Crystal	Space group	Method	Remark	Result
LiSi7S	P-3m1, no. 164	r2SCAN+rVV10	-	electron effective mass in the lightest direction 0.25 m₀; electron effective mass in the heaviest direction 13.79 m₀; electron density-of-states effective mass 2.11 m₀; vertical energy gap from the conduction band edge to the next band up 0.19 eV; minimum CB to CB+1 separation ΔE_min around the CBM 0.14 eV; splitting between the spin-up and spin-down conduction band minima 0.00 eV
Cu2SiSeS2	Imm2	DFT-r2SCAN	-	mean atomic volume 18.5 Å³ per atom
CdGeTe2	R-3m	HSE06+D3	-	calculated energy gap 0.00 eV
NiCaC2	P4/mmm, no. 123	DFT-r2SCAN	-	calculated energy gap 0.00 eV
Zr3Nb2AlSn3	P63/mcm	DFT-r2SCAN	-	mean atomic volume 20.2 Å³ per atom
KGeBrCl2	Pnma, no. 62	the Bethe-Salpeter equation (on r2SCAN's bands)	-	Eb^BSE (lowest singlet exciton) 1.037 eV; E(first bright exciton) − E(S1) 37 meV; E(first non-dark singlet) − E(S1) 37 meV; total oscillator strength of the lowest bright exciton 5.00 per nm³; lowest bright exciton oscillator strength for optimally polarised light 15.0 per nm³; singlet–triplet exchange splitting of the lowest exciton 642.1 meV
KPHF5	P4/nmm, no. 129	DFT-HSE06	-	calculated energy gap 9.12 eV
YRbI3	P6322, no. 182	r2SCAN+rVV10	-	width of the transparency window above the lowest plasmon 3.21 eV; hyperbolic bandwidth 1.13 eV; CIELAB chroma C*ab 4; CIE L* 33; a* 2; CIE b* -3
BeLi2GeO4	Pmn21, no. 31	DFT-r2SCAN	-	magnetic moment per atom 0.00 Bohr magnetons per atom
Sc4TbS5	I4/m, no. 87	DFT-r2SCAN	-	α²F-weighted log-average phonon energy from r2SCAN 13.7 meV; defect-free London length λL with the r2SCAN functional 45 nm; r2SCAN superconducting coherence length in the clean limit 50 nm; spread of SC gap Δ(k) over the FS, r2SCAN 56 %; λ⟨ω²⟩ (r2SCAN) 299 meV²
HgSr2O2I2	C2/m, no. 12	r2SCAN+rVV10	-	formation energy from the elements -2.01 eV per atom
Rh2FeIn	P4/mmm	DFT-r2SCAN	-	mean atomic volume 14.9 Å³ per atom
HfVGe	I4/mmm	DFT-r2SCAN	-	ρ 10.06 g/cm^3; energy above the lowest-energy combination of other phases -86 meV per atom; atomisation energy per atom 5.66 eV per atom; density of states at the Fermi energy 0.33 per eV per atom
K3Nb3O12B2	P31m, no. 157	r2SCAN+rVV10	without LO-TO splitting	top zone-centre optical mode 1333 cm-1
chromium monoselenide	P42/mmc, no. 131	r2SCAN+rVV10	-	formation energy from the elements -0.54 eV per atom
gold sesquioxide	Fdd2, no. 43	r2SCAN+rVV10	-	magnetic moment per atom 0.00 Bohr magnetons per atom
BaSn2B2O6	P-3, no. 147	DFT-r2SCAN	-	calculated direct band gap 3.47 eV
Li3Lu3Si2C	P-62m	DFT-r2SCAN	-	magnetic moment per atom 0.00 Bohr magnetons per atom
ThLa2O4Se	P4/mmm, no. 123	DFT-HSE06	-	calculated energy gap 3.47 eV
Ag2SnBr6	Cm	r2SCAN+rVV10	-	calculated Kane parameter Ep for the transition across the lowest direct bandgap 0.10 eV; calculated optical absorption edge minus bandgap 0.37 eV
PdMgAs	F-43m, no. 216	phonons alone in r2SCAN, at 300 K	-	electron MFP at 300 K from r²SCAN 4.7 nm
CuNaCO3	Pnma, no. 62	r2SCAN+rVV10	-	magnetic moment per atom 0.00 Bohr magnetons per atom
ZrScN2	R-3m, no. 166	DFT-r2SCAN	-	width of the transparency window above the lowest plasmon 0.38 eV; hyperbolic bandwidth 0.00 eV; CIELAB chroma C*ab 74; CIE L* 78; a* 20; CIE b* 71
BeTiB4	P6/mmm, no. 191	DFT-r2SCAN	-	calculated energy gap 0.00 eV